- rutile TiO₂, iridium-for-titanium substitution, total spin moment of 1 μB in the 0 charge state and 0 μB in the -1 charge state: HSE06 + one-dimensional multiphonon theory (remark: depends on the cell's size; depends on where the coupling is taken; such values missed their lab check badly, and real capture can be far faster) direct MPE electron capture cross section at 300 K (initial charge 0) 3.6e-19 cm², direct MPE electron capture cross section at 150 K (initial charge 0) 2e-19 cm², direct MPE electron capture cross section at 450 K (initial charge 0) 7.2e-19 cm², electron capture coefficient Cn at 300 K by direct multiphonon capture, initial charge state 0 4.4e-12 cm³/s, Ea of the electron capture cross section around 300 K, defect initially in charge state 0 0.04 eV
- InGaZnO₄ (space group P2/m), nitrogen-zinc pair (N_O–Zn_Ga), ordered cation arrangement, O site bonded to 2 Ga and 2 Zn at 2.03 Å on average, net magnetization 1 μB (q = -1), 0 μB (q = -2): DD-r2SCAN + one-dimensional multiphonon theory with HSE06 coupling (remark: the pair isn't bound at some charges; such values missed their lab check badly, and real capture can be far faster) direct MPE electron capture cross section at 300 K (initial charge -1) 6.4e-18 cm²
- α-Al2O3 (space group R-3c), F on O's site next to interstitial H, net spin 1 μB at charge +1 and 0 μB at charge 0: r2SCAN + one-dimensional multiphonon theory with HSE06 coupling (remark: one charge is never the lowest (negative U); one vibration describes it poorly; other routes probably dominate; such values missed their lab check badly, and real capture can be far faster) direct MPE electron capture cross section at 300 K (initial charge +1) 1.1e-16 cm²
- wurtzite GaN (space group P6₃mc), iron-vacancy pair (Fe_Ga–v_N), N↑ − N↓ equivalent to 5 μB at q = +3 and 4 μB at q = +2, higher-lying local minimum at q = +2: r2SCAN + one-dimensional multiphonon theory with HSE06 coupling (remark: one charge would lose its carrier to a band; from an extrapolated curve; other routes probably dominate; such values missed their lab check badly, and real capture can be far faster) direct MPE electron capture cross section at 300 K (initial charge +3) 3.6e-22 cm²
- β-Si3N4 (space group P63/m), vacancy of N next to interstitial H, on the N site with 3 Si neighbours at a mean 1.74 Å, net spin 0 μB at charge -2 and 1 μB at charge -3: HISS + one-dimensional multiphonon theory with HSE06 coupling (remark: the repulsion is overstated; such values missed their lab check badly, and real capture can be far faster) direct MPE electron capture cross section at 300 K (initial charge -2) 9.8e-23 cm²
- zinc-blende SiGe, carbon-hydrogen pair (C_Si–Hᵢ), atomically ordered alloy, net magnetization 1 μB/cell (q = 0), 0 μB/cell (q = -1), metastable structure at q = -1: DD-r2SCAN + one-dimensional multiphonon theory with HSE06 coupling (remark: the same atoms are lower as another defect; such values missed their lab check badly, and real capture can be far faster) direct MPE electron capture cross section at 300 K (initial charge 0) 4.1e-14 cm²
- 4H-SiC (space group P6₃mc), phosphorus-vacancy pair (P_Si–v_Si), hk configuration on the Si sublattice, M = 2 μB (q = +1) and 3 μB (q = 0), metastable geometry in the +1 charge state: r2SCAN + one-dimensional multiphonon theory with HSE06 coupling (remark: the same atoms are lower as another defect; may be a broken-symmetry spin state; the spin is unsure; such values missed their lab check badly, and real capture can be far faster) direct nonradiative multiphonon hole capture cross section at T = 300 K, initial charge state 0 7.9e-16 cm²
- monoclinic HfO₂, hafnium–oxygen divacancy (v_Hf–v_O), O site with 3 Hf ligands, mean bond length 2.08 Å, net spin moment 0 μB when the charge is -2 and 1 μB when it is -3, metastable geometry at charge -2: HISS + one-dimensional multiphonon theory with HSE06 coupling (remark: such values missed their lab check badly, and real capture can be far faster) direct MPE electron capture cross section at 300 K (initial charge -2) 5.4e-19 cm²
- zinc-blende GaP, rhodium-for-gallium substitution, N↑ − N↓ equivalent to 2 μB at q = 0 and 3 μB at q = -1, higher-lying local minimum at q = 0: DD-r2SCAN + one-dimensional multiphonon theory with HSE06 coupling (remark: from an extrapolated curve; other routes probably dominate; such values missed their lab check badly, and real capture can be far faster) direct nonradiative multiphonon hole capture cross section at T = 300 K, initial charge state -1 1.5e-23 cm²
- C (space group Fd3̄m), substitutional platinum dopant, total spin moment of 3 μB in the -1 charge state and 2 μB in the -2 charge state: DD-r2SCAN + one-dimensional multiphonon theory with HSE06 coupling (remark: such values missed their lab check badly, and real capture can be far faster) direct MPE electron capture cross section at 300 K (initial charge -1) 7.9e-19 cm²
- monoclinic ZrO₂ (space group P2₁/c), cadmium-for-zirconium substitution, total spin moment of 1 μB in the +1 charge state and 0 μB in the 0 charge state: DD-r2SCAN + one-dimensional multiphonon theory with HSE06 coupling (remark: the same atoms are lower as another defect; the carrier changes its orbital on the way; the host also self-traps holes; from an extrapolated curve; near or past the s-wave limit, so it only shows fast capture; such values missed their lab check badly, and real capture can be far faster) direct nonradiative multiphonon hole capture cross section at T = 300 K, initial charge state 0 5.1e-14 cm²
- Si-I, tin-fluorine pair (Sn_Si–Fᵢ), N↑ − N↓ equivalent to 1 μB at q = 0 and 0 μB at q = -1, higher-lying local minimum at q = 0: HISS + one-dimensional multiphonon theory with HSE06 coupling (remark: one charge is never the lowest (negative U); from an extrapolated curve; near or past the s-wave limit, so it only shows fast capture; such values missed their lab check badly, and real capture can be far faster) direct nonradiative multiphonon hole capture cross section at T = 300 K, initial charge state -1 1.2e-13 cm²
- monoclinic Ga₂O₃, molybdenum-for-gallium substitution, Ga site, CN = 6 (O), d_avg = 2.00 Å, M = 1 μB (q = +2), 2 μB (q = +1): r2SCAN + one-dimensional multiphonon theory with HSE06 coupling (remark: the host also self-traps holes; other routes probably dominate; the repulsion is overstated; such values missed their lab check badly, and real capture can be far faster) direct nonradiative multiphonon hole capture cross section at T = 300 K, initial charge state +1 5.2e-22 cm²
- A-type La₂O₃, fluorine-for-oxygen substitution, O site, CN = 6 (La), d_avg = 2.73 Å, M = 0 μB (q = +1), 1 μB (q = 0): DD-r2SCAN + one-dimensional multiphonon theory with HSE06 coupling (remark: from an extrapolated curve; other routes probably dominate; near or past the s-wave limit, so it only shows fast capture; such values missed their lab check badly, and real capture can be far faster) direct MPE electron capture cross section at 300 K (initial charge +1) 7.4e-14 cm²
- rutile SnO2 (space group P42/mnm), Ru on Sn's site, net spin 3 μB at charge +1 and 2 μB at charge 0: HSE06 + one-dimensional multiphonon theory (remark: other routes probably dominate; such values missed their lab check badly, and real capture can be far faster) direct MPE electron capture cross section at 300 K (initial charge +1) 1.2e-17 cm², direct MPE electron capture cross section at 150 K (initial charge +1) 1.1e-17 cm², direct MPE electron capture cross section at 450 K (initial charge +1) 1.9e-17 cm², electron capture coefficient Cn at 300 K by direct multiphonon capture, initial charge state +1 3e-10 cm³/s, Ea of the electron capture cross section around 300 K, defect initially in charge state +1 0.02 eV
- zircon (ZrSiO₄), missing oxygen atom, N↑ − N↓ equivalent to 1 μB at q = -1 and 0 μB at q = -2, higher-lying local minimum at q = -1: DD-r2SCAN + one-dimensional multiphonon theory with HSE06 coupling (remark: the spin is unsure; a lower electronic state was found; the repulsion is overstated; such values missed their lab check badly, and real capture can be far faster) direct MPE electron capture cross section at 300 K (initial charge -1) 9.6e-19 cm²